When GaInNa2Se4 in I-4 is calculated with PET-MAD-S 1.6 (machine-learned potential), the θ_D from the mean sound velocity is 160.8 K.
When MgCd3SeTe3 in R3m is calculated with PBEsol, the θ_D from the mean sound velocity is 169.6 K.
We ran PBEsol on TlLaSSe in P-6m2 and found that its θ_D from the mean sound velocity is 187.9 K.
We ran HSE06 on BaPt2In in R-3m and found that its θ_D from the mean sound velocity is 178.6 K.
When Au2GeS3 in Cc is calculated with PBEsol, the θ_D from the mean sound velocity is 165.6 K.
When NiCo3V2 in Cmmm is calculated with PBEsol, the θ_D from the mean sound velocity is 533.1 K.
When BaAgN2 in P4/mmm is calculated with PBEsol, the θ_D from the mean sound velocity is 269.3 K.
When Ga2InN2As in Imm2 is calculated with MACE-MPA-0 (machine-learned potential) (remark: doubtful: it relaxed to a cell whose proportions differ from the given one's by over 8%), the θ_D from the mean sound velocity is 272.0 K.